First-principles data

HfO2, oxygen recoil atom, monoclinic baddeleyite, a < b < c, β = 99°, PKA coordinated by 4 Hf, 192-atom supercell at 0 K, recoil direction about 3° from [-100] and 43° from the direction to a bonded neighbor, impact parameter 1.2 Å to the O atom 2.2 Å ahead
functional: r²SCAN molecular dynamics
remark: this method missed its lab check in oxides; may be off, as a trajectory didn't conserve energy well; from the kinematics of one head-on collision with a free atom
E_min of H ions to transfer E_d (any surviving defect): 88.3 eV
E_min of He ions to transfer E_d (any surviving defect): 30.8 eV
E_min of B ions to transfer E_d (any surviving defect): 20.5 eV
E_min of F ions to transfer E_d (any surviving defect): 19.8 eV
E_min of Ar ions to transfer E_d (any surviving defect): 24.1 eV
E_min of As ions to transfer E_d (any surviving defect): 34.0 eV

Si in Fd-3m, recoiling Si atom, bonded to 4 Si, 144-atom cell at 0 K, kicked along [0.03 -1 0.37], 43° from pointing at a bonded neighbour, on a line that passes 1.2 Å from the Si atom 4.3 Å ahead
functional: r²SCAN molecular dynamics
remark: not checked against measurements; may be too low, as the damage wasn't relaxed; from the kinematics of one head-on collision with a free atom
E_min of H ions to transfer E_d (any surviving defect): 112 eV
E_min of He ions to transfer E_d (any surviving defect): 34.3 eV
E_min of B ions to transfer E_d (any surviving defect): 18.7 eV
E_min of F ions to transfer E_d (any surviving defect): 15.6 eV
E_min of Ar ions to transfer E_d (any surviving defect): 15.5 eV
E_min of As ions to transfer E_d (any surviving defect): 18.9 eV

SiO2, oxygen recoil atom, α-quartz type, 2-fold Si coordination, 180 atoms per supercell, 0 K, knock-on about 3° off the stretching direction of one of its bonds, at 43° to the vector to a bonded atom and 109° to the c axis, aimed 1.1 Å wide of the Si atom 1.2 Å downrange
functional: r²SCAN molecular dynamics
remark: this method missed its lab check in oxides; from the kinematics of one head-on collision with a free atom
E_min of H ions to transfer E_d (any surviving defect): 80.7 eV
E_min of He ions to transfer E_d (any surviving defect): 28.1 eV
E_min of B ions to transfer E_d (any surviving defect): 18.7 eV
E_min of F ions to transfer E_d (any surviving defect): 18.1 eV
E_min of Ar ions to transfer E_d (any surviving defect): 22.0 eV
E_min of As ions to transfer E_d (any surviving defect): 31.0 eV

GaN in P63mc, hexagonal, gallium recoil atom, wurtzite phase, PKA bonded to 4 N, 192 atoms, T = 0 K, launched ~3° off the direction opposite one of its bonds, 67° off the vector to a bonded neighbor and 72° off the c-axis, aimed to miss the Ga atom 4.3 Å ahead by 1.3 Å
functional: r²SCAN molecular dynamics
remark: not checked against measurements; from the kinematics of one head-on collision with a free atom
E_min of H ions to transfer E_d (any surviving defect): 422 eV
E_min of He ions to transfer E_d (any surviving defect): 115 eV
E_min of B ions to transfer E_d (any surviving defect): 51.0 eV
E_min of F ions to transfer E_d (any surviving defect): 35.2 eV
E_min of Ar ions to transfer E_d (any surviving defect): 25.6 eV
E_min of As ions to transfer E_d (any surviving defect): 23.7 eV

Si3N4, nitrogen recoil atom, β-Si3N4 structure, on a threefold axis, bonded to 3 Si, 182-atom cell at 0 K, kicked along [-0.73 0.22 0.51 1], 40° from pointing at a bonded neighbour, on a line that passes 0.4 Å from the Si atom 4.3 Å ahead
functional: r²SCAN molecular dynamics
remark: not checked against measurements; from the kinematics of one head-on collision with a free atom
E_min of H ions to transfer E_d (any surviving defect): 59.9 eV
E_min of He ions to transfer E_d (any surviving defect): 21.7 eV
E_min of B ions to transfer E_d (any surviving defect): 15.3 eV
E_min of F ions to transfer E_d (any surviving defect): 15.4 eV
E_min of Ar ions to transfer E_d (any surviving defect): 19.5 eV
E_min of As ions to transfer E_d (any surviving defect): 28.3 eV

SiC in P63mc, recoiling Si atom, 4H polytype, on one of the polytype's inequivalent sites, bonded to 4 C, 192-atom cell at 0 K, kicked along [0.83 -1 0.17 -0.06], 51° from pointing at a bonded neighbour, on a line that passes 0.6 Å from the C atom 3.6 Å ahead
functional: r²SCAN molecular dynamics
remark: not checked against measurements; from the kinematics of one head-on collision with a free atom
E_min of H ions to transfer E_d (any surviving defect): 367 eV
E_min of He ions to transfer E_d (any surviving defect): 112 eV
E_min of B ions to transfer E_d (any surviving defect): 61.2 eV
E_min of F ions to transfer E_d (any surviving defect): 51.0 eV
E_min of Ar ions to transfer E_d (any surviving defect): 50.6 eV
E_min of As ions to transfer E_d (any surviving defect): 61.9 eV

Al2O3, oxygen recoil atom, corundum structure, PKA coordinated by 4 Al, 190-atom supercell at 0 K, recoil direction [0.96 -1 0.04 0.74], 29° from the direction to a bonded neighbor, impact parameter 0.8 Å with the O atom 2.6 Å ahead
functional: r²SCAN molecular dynamics
remark: this method missed its lab check in oxides; from the kinematics of one head-on collision with a free atom
E_min of H ions to transfer E_d (any surviving defect): 201 eV
E_min of He ions to transfer E_d (any surviving defect): 70.0 eV
E_min of B ions to transfer E_d (any surviving defect): 46.5 eV
E_min of F ions to transfer E_d (any surviving defect): 45.1 eV
E_min of Ar ions to transfer E_d (any surviving defect): 54.9 eV
E_min of As ions to transfer E_d (any surviving defect): 77.2 eV